DFT results

BaAu$_2$SiSe$_4$ (No. 23) by r2SCAN+rVV10 → G 11 GPa, elastic modulus (E) 30 GPa
K2TeS2 (Cmc21) by r2SCAN, of the electrons alone, at long wavelengths → linear birefringence 0.823, refractive index (RI) 2.390